clean (0001) surface of ruthenium, HfCl4 adsorbed on a full inhibitor layer of 1-hexene (bound by BuCHCH2 → C6H11* + ½ H2; 4.4 per nm²), supercell area 1.57 nm², p_gas = 10 Pa by transition-state theory on optB88-vdW//r²SCAN+rVV10 (remark: not checked against measurements; with estimated vibrations) => log10 of the equilibrium fractional coverage by the intact molecule, ignoring reactions (250 °C) -6.9
amorphous HfO2 at 6.7 OH per nm² with surface O-MoO2Br* formed via O-H* + MoO2Br2 → O-MoO2Br* + HBr, H2 adsorbed, supercell area 1.19 nm², p_gas = 10 Pa by transition-state theory on ωB97M-V//r²SCAN+rVV10 (remark: not checked against measurements; one patch of a glass that a learned potential made) => log10 of the equilibrium fractional coverage by the intact molecule, ignoring reactions (250 °C) -7.2
amorphous SiO2 surface with an OH density of 4.1 nm⁻², tricarbonyl(trimethylenemethane)ruthenium adsorbed on a full inhibitor layer of phenol (bound by phenol + OH* → C6H5O* + H2O; 4.1 per nm²), supercell area 1.45 nm², p_gas = 10 Pa by transition-state theory on optB88-vdW//r²SCAN+rVV10 (remark: not checked against measurements; one patch of a glass that a learned potential made; the slab has a lower form; with estimated vibrations) => log10 of the equilibrium fractional coverage by the intact molecule, ignoring reactions (250 °C) -7.4
clean (110) surface of tungsten, tetrakis(dimethylamido)zirconium adsorbed on a full inhibitor layer of aniline (bound by aniline → C6H6N* + ½ H2; 2.7 per nm²), supercell area 1.48 nm², p_gas = 10 Pa by transition-state theory on rev-vdW-DF2//r²SCAN+rVV10 (remark: not checked against measurements; with estimated vibrations) => log10 of the equilibrium fractional coverage by the intact molecule, ignoring reactions (250 °C) -7.7
clean (111) surface of copper, HfI4 adsorbed on a full inhibitor layer of butylphosphonic acid (bound by BuPO3H2 → PC4H10O3* + ½ H2; 5.4 per nm²), less one molecule per cell,, supercell area 1.48 nm², p_gas = 10 Pa by transition-state theory on r²SCAN+rVV10 (remark: not checked against measurements; the reference layer relaxed to a lower form; with estimated vibrations) => log10 of the equilibrium fractional coverage by the intact molecule, ignoring reactions (250 °C) -11.1
bare (100) face of TiN, dicobalt hexacarbonyl tert-butylacetylene adsorbed on a full inhibitor layer of aniline (bound by aniline → C6H6N* + ½ H2; 4.5 per nm²), less one molecule per cell,, supercell area 1.78 nm², p_gas = 10 Pa by transition-state theory on optB88-vdW//r²SCAN+rVV10 (remark: not checked against measurements; with estimated vibrations) => log10 of the equilibrium fractional coverage by the intact molecule, ignoring reactions (250 °C) -5.5